Computed values

HfSnS$_{4}$ (space group Imma) | PBEsol | lattice parameter a 7.212 Å | lattice constant b 7.293 Å | c-axis lattice parameter 10.41 Å | crystal density 5.160 g/cc | average distance from each atom to its closest neighbor 2.543 Å | shortest nearest-neighbor distance 2.532 Å
(110) FeNi$_{2}$ surface (space group I4/mmm), 7.1 Å film | EAM (force field) | E$_{surf}$ 1.76 J m-2
Ga$_{4}$Te$_{2}$SeS (space group P3m1) | PBE+D3(BJ) | formation enthalpy -0.43 eV atom⁻¹
Na$_{4}$SSe (space group P4/mmm) | AM05 | formation enthalpy -1.08 eV atom⁻¹
TaNb$_{3}$ (space group Fm$\bar{3}$m) | PBE | bulk modulus B$_{0}$ 176 GPa
Zr2Ir (space group I4/mcm), (101) surface, 4.3 Å film | LDA | electronic density of states near the Fermi level (within about 0.2 eV) 1.225 states/eV per atom
(010) Ge$_{2}$STe surface (space group Cm), 6.0 Å film | HSE06 | computed E$_{gap}$ 0.93 eV
WMo$_{3}$S$_{6}$Se$_{2}$ (space group P3m1) | PBE+D3(BJ) | lattice parameter a 3.179 Å | c-axis lattice parameter 24.49 Å